Calculated properties

## tetragonal PtCoSi₄ (P4/mmm)
r2SCAN results
ρ: 7.196 g/cm^3
nearest-neighbor distance averaged over all atoms: 2.343 Å
mean interatomic distance between cobalt and its 8 nearest neighbouring atoms: 2.315 Å
mean interatomic distance between platinum and its 8 nearest neighbouring atoms: 2.485 Å

## β-gallium(III) oxide, uniaxial strain ε = +1% along [010]
PBEsol results
E(ε) − E(0): 0.848 meV/atom
longitudinal stress in uniaxial tension (+) or compression (−): 2.557 GPa